DFT results

PBEsol+U predicts that SrBaRu2O6 in Fm-3m (remark: doubtful) has a magnetic moment of 0.3 μB per atom. Stillinger-Weber (force field) gives a sheet of WMoS4 (+1.5% biaxial strain in its plane) a lowest optical phonon at the zone centre (negative if imaginary) of 140.2 cm⁻¹. GFN1-xTB (tight binding) gives HfTi<sub>6</sub>N<sub>7</sub> in #139 (remark: without LO-TO splitting) a highest zone-center phonon of 469 cm⁻¹. PET-MAD-S 1.6 (machine-learned potential) predicts that NiZnInBi in #156 (ε<sub>biax</sub> = +1.5% in the (0001) plane) has a volume of 21 Å³ per atom. GW (G0W0@PBE) gives BaI<sub>2</sub> in #225 a theoretical band gap of 5.5 eV. Stillinger-Weber (force field) predicts that ordered Cd<sub>0.5</sub>Zn<sub>0.5</sub>Se<sub>0.5</sub>Te<sub>0.5</sub> in #156 has a volume of 28 Å³ per atom. DFT-r2SCAN predicts that CSi<sub>2</sub> in #44 has a formation energy of 0.1 eV per atom. DFT-PBEsol predicts that Co<sub>2</sub>FeTl in #225 has a formation energy of 0.3 eV per atom.